First-principles data

According to DFT (PBEsol), a substitutional Pd impurity at the Co site (PdCo) in Mn2CoGe (F-43m, no. 216) (1/8 substitution) (remark: doubtful) has an energy of substitution of 0.58 eV.
According to r2SCAN meta-GGA, a substitutional Al impurity at the Zn site (AlZn) (site 2 of 2) in Pd12Zn3Bi (P4/mmm, no. 123) (1/6 substitution) has an electronic density of states near the Fermi level (within about 0.4 eV) of 0.714 states/eV per atom.
According to HSE06 hybrid DFT, a (010)-oriented Y6AsSb5 surface (C2/m, no. 12) (film 12.8 angstroms in thickness) (remark: doubtful: it includes the strain energy of another functional's geometry) has a surface energy σ of 1.08 J m⁻².
At the HSE06 hybrid DFT level, the (001) surface of MgH2OCl2 (Pnma) (16.9 Å film) shows a calculated E_g (direct) of 3.326 eV.
According to AM05, a substitutional N impurity at the O site (NO) (next to 2 Ca and 3 In) in CaIn2O4 (Cmcm, no. 63) (1/16 substitution) has a M_tot per cell of 1 Bohr magnetons and a max. atomic spin moment m_s of 0.589 Bohr magnetons.
According to SCAN+rVV10, the (11-20) surface of BaPd2Au (R-3m) (11.6 Å film) has an electronic density of states near the Fermi level (within about 0.2 eV) of 0.367 states/eV per atom.
According to r2SCAN+SOC, a (100)-oriented SrCa2Pd2 surface (P4/mbm, no. 127) (film 15.8 angstroms in thickness) has a work function of 2.91 eV.
According to HSE06 hybrid DFT, Ba3SrMg2S4Br4 (Amm2, no. 38) has an average distance from Sr to its 14 nearest neighbors of 3.545 Å.
According to HISS, a (100)-oriented BaMgS2 surface (Pmmn, no. 59) (film 12.5 angstroms in thickness) has a calculated E_g of 3.93 eV.
According to DFT (PBEsol), a substitutional Al impurity at the Ge site (AlGe) (next to 3 Ge and 1 Sn) in Sn5Ge3Si4 (P3m1, no. 156) (1/9 substitution) (remark: doubtful) has an energy of substitution of 0.16 eV.
According to PET-OMat-S (machine-learned potential), a (11-20)-oriented Ca4La surface (R-3m, no. 166) (film 7.6 angstroms in thickness) has a surface energy σ of 0.50 J m⁻².
According to AM05, a substitutional Pb impurity at the Hg site (PbHg) in β-HgS (F-43m, no. 216) (1/16 substitution) has an energy of substitution of -0.13 eV.